Simulation summary

1. amorphous SiO2 with 4.1 OH per 100 Å² of surface, reaction O-H* + Mo(PhEt)2 → O-Mo(PhEt)(PhEt·H)* (Mo(PhEt)2 = bis(ethylbenzene)molybdenum) at a full inhibitor layer of trimethoxy(propyl)silane (bound by Si(nPr)(OMe)3 + H* → SiC5H13O2* + CH4O; 2.8 per nm²), less one molecule per cell,, 1.45 nm² periodic slab, gas held at 10 Pa: transition-state theory on optB88-vdW//r2SCAN+rVV10 (remark: not checked against measurements; an unconfirmed saddle; one patch of a glass that a learned potential made; the slab has a lower form; with estimated vibrations) Arrhenius activation energy of the reaction from the adsorbed state (250 °C) 1.56 eV, log10 of the rate constant of the reaction from the adsorbed state in s⁻¹ (250 °C) -2.2, log10 of the forward rate per site in s⁻¹, ignoring the reverse reaction (250 °C) -6.0